BaGe(AsO4)2 (space group C2/m) / HSE06 / volume 14 Å³/atom